First-principles data

monoclinic Ga2O3, pair made of an aluminum atom occupying a gallium lattice site and a zinc atom occupying a gallium lattice site, charge 0, spin 1/2, on the Ga site with 4 O at a mean 1.84 Å and the Ga site with 6 O at a mean 2.00 Å, about C1 symmetry, nucleus: Zn with 4 O at 1.89 to 2.03 Å, part of the defect, 2.03 Å from the atom with the most spin by HSE06 hybrid DFT (remark: the isotropic part lacks core polarization) -> ⁶⁷Zn HFC tensor eigenvalue of least magnitude -8.85 MHz, ⁶⁷Zn principal hyperfine coupling constant (intermediate in magnitude) -9.47 MHz, principal component of A(⁶⁷Zn) with the largest absolute value -12.8 MHz
Ir (space group Fm-3m), randomly placed Pt atoms on Ir sites, 25.0 per 100 lattice sites by DFT (PBEsol) -> rms displacement u_rms of atoms from their lattice sites 0.03 Å, max. principal strain vs. ideal crystal of equal volume, any cell, ±2 % points 0.1 %